{"compound": "Cs2MgI2Cl2", "space_group": "I4/mmm, tetragonal", "method": "HSE06 hybrid DFT", "enthalpy of mixing ΔH_mix from the I4/mmm end members Cs2MgCl4 and Cs2MgI4 [meV per atom]": -5.792}
{"compound": "Cs2MgICl3", "space_group": "Immm", "method": "HSE06 hybrid DFT", "remark": "doubtful: the cell and its end members may not have kept one structure", "enthalpy of mixing ΔH_mix from the I4/mmm end members Cs2MgCl4 and Cs2MgI4 [meV per atom]": 59.50}